Computed values

[DFT-PBEsol] HfSSe (P1, No. 1), phosphorus at the selenium position (PSe) (site 1 of 5), substitution level 1/10 (remark: doubtful: it includes the strain energy of another functional's geometry): substitution energy = 1.92 eV
[TM] Hf3S2SeTe3 (P31m, No. 157), freestanding sheet, thickness 1 layer: conduction band minimum below the vacuum level = 4.64 eV
[DFT-HSE06] Al2Mn2Y6PS13 (P1, No. 1) (remark: not the ground state): highest spin magnetic moment among all atomic sites = 4.360 μB
[vdW-DF2] MoZrGe (Pnma, No. 62), (001) surface, 12.4 Å thick: vacuum work function = 3.91 eV
[DFT-PBEsol] Bi2Sr3O (Cmcm, No. 63): E_f = -1.50 eV per atom
[DFT-PBEsol] WBaO4 (C2/c, No. 15), molybdenum at the tungsten position (MoW), substitution level 1/4 (remark: doubtful: it relaxed to a cell whose proportions differ from the given one's by over 8%): substitution energy = 0.38 eV
[DFT-r2SCAN] AlGa2AsSe3 (Cm, No. 8): unit-cell edge length a = 13.10 angstrom, lattice parameter b = 3.894 angstrom, lattice parameter c = 6.833 angstrom
[DFT-PBEsol] HfCoSi3 (Cmmm), (010) surface, 10.2 Å film: surface energy σ = 2.25 J/m^2
[PBEsol+DMFT] FeRuCaSi2 (I-4m2, No. 119), neutral ruthenium vacancy (VRu), simulation box of 25 atoms: largest paramagnetic-state d-shell local moment at long times = 0.957 μB, largest instantaneous d-shell magnetic moment = 1.926 μB
[WC] Nb3Te4 (P63/m, No. 176), bromine at the tellurium position (BrTe) (6-fold site), substitution level 1/16 (remark: doubtful: it includes the strain energy of another functional's geometry): substitution energy = -0.10 eV
[M06-SX] SnGe3Si6 (Imm2), neutral O interstitial, 30-atom cell: theoretical largest spacing between adjacent energy levels near the Fermi level = 0.708 eV, theoretical HOMO-LUMO gap = 0.708 eV
[DFT (LDA)] HgCu2GeS2Se2 (C2, No. 5), iodine at the selenium position (ISe), substitution level 1/8 (remark: doubtful: it includes the strain energy of another functional's geometry): substitution energy = 0.39 eV
[DFT-HSE06] MgHfZrAg (P4mm), (110) surface, 4.5 Å film: theoretical bandgap energy = 0.00 eV
[BLYP] AlPdMg2 (P63/mmc, No. 194), (0001) surface, 8.6 Å thick (remark: doubtful: it includes the strain energy of another functional's geometry): surface energy σ = 0.55 J/m^2
[DFT-HSE06] trirutile-type Ta2NiO6, manganese at the nickel position (MnNi), substitution level 1/4: theoretical largest spacing between adjacent energy levels near the Fermi level = 2.690 eV, theoretical HOMO-LUMO gap = 2.690 eV, total magnetization of the cell = 11 μB, highest spin magnetic moment among all atomic sites = 4.351 μB
[DFT-r2SCAN] RuTiBa2O6 (P4/mmm, No. 123): DOS near EF (about ±0.4 eV) = 0.171 states/eV per atom, spin polarization P close to the Fermi level = -51.64 %, highest spin magnetic moment among all atomic sites = 1.229 μB
[DFT (LDA)] MgBaF4, thin film exposing the (010) face, around 7 Å in thickness: ionization potential (IP) = 8.59 eV
[PET-OMat-S (machine-learned potential)] PdCoLaP2 (P4/nmm, No. 129): bulk elastic modulus = 134 GPa
[DFT-PBEsol] Cu4SnSiSe2Te4 (Cm): reflectivity at 589 nm = 35.78 %, real refractive index (589 nm) = 3.409, 589 nm extinction coefficient = 1.339, real refractive index (193 nm) = 1.693, 193 nm extinction coefficient = 2.312
[rev-vdW-DF2] Hg3Se2Te (Pmm2, No. 25), neutral selenium vacancy (VSe) (site 2 of 3), simulation box of 24 atoms: theoretical HOMO-LUMO gap = 0.000 eV
[DFT-HSE06] AuRb2K3O2Te (P-4m2, No. 115): Debye temperature from elastic constants = 175.3 K
[DFT-HSE06] NiTlO3 (Pnma, No. 62), (001) surface, 10.4 Å thick: highest spin magnetic moment among all atomic sites = 1.074 μB
[DFT-HSE06] CuYSTe (P21/c, No. 14): unit-cell edge length a = 6.330 angstrom, lattice parameter b = 7.408 angstrom, lattice parameter c = 7.395 angstrom, density = 5.989 g/cm3, mean NN distance = 2.491 angstrom, conventional-cell β = 93.43 degrees
[DFT-PBEsol] Ga3Ir4Mn (I4/mmm, No. 139), neutral manganese vacancy (VMn), 32-atom cell, chemical potentials of the pure elements (remark: doubtful): defect formation energy = 1.11 eV